Calculated properties

When randomly placed B atoms on Si sites in CoSi in P213 (3.1 per 100 lattice sites, or 6% of the Si sites, begun with parallel moments) is calculated with r2SCAN on PBEsol geometries (remark: this functional tends to overestimate metals' moments), the mean absolute local magnetic moment is 0.06 μB and the maximum magnitude of the on-site magnetic moment is 0.76 μB.
We ran r2SCAN on PBEsol geometries on a-Ni48Al12N40 (melt-quenched, begun with parallel moments) (remark: some light atoms bonded to each other; partly a metal with trapped N2 molecules; its elements have begun to separate, so it may depend on the cell's size; not fully relaxed; this functional tends to overestimate metals' moments; a learned potential made the glass) and found that its average absolute atomic magnetic moment is 0.05 μB and its maximum local moment size is 0.81 μB.